- Mo(110) (clean surface), surface Mo atom (bonded to 2 H and 10 Mo, and to Se of the adsorbate; 0.1 Å above the adsorbate-free surface's top heavy atom) beside reacted H2Se (split into Se (on Mo) and 2 × H (on Mo)), coverage 0.89 per nm²: r2SCAN+rVV10 (remark: other products may be lower) bond length d(Mo-H) 2.01 Å, length of the shortest molybdenum–molybdenum bond 2.75 Å, longest Mo–Mo bond 3.18 Å, substrate–adsorbate bond distance d(Mo–Se) 2.85 Å